DFT-r2SCAN run on orthorhombic TiNiRuZn (space group #47) finished: small-sphere absorption in water over the 400–700 nm range = 9.4 μm²/μm³, small-sphere absorption in water over the 700–1350 nm range = 3.0 μm²/μm³
r²SCAN+rVV10 run on C10H2F6 (space group P21/c) finished: ⟨V_Bader⟩(C) = 8.7 Å³, ⟨V_Bader⟩(H) = 5.8 Å³, ⟨V_Bader⟩(F) = 14.9 Å³
r²SCAN+rVV10 run on monoclinic Bi2SnS4 (space group #12) finished: E(VB) − E(VB−1) = 0.03 eV
r²SCAN+rVV10 run on olivine-type Mg2SnSe4 finished: Sn 5s electron count per atom (filled states) = 1.2, Sn 5s-band center vs. VBM (occupied states) = -7.87 eV, Sn 5p electron count per atom (filled states) = 2.1, Se 4p electron count per atom (filled states) = 4.9, Se 4p-band center vs. VBM (occupied states) = -1.91 eV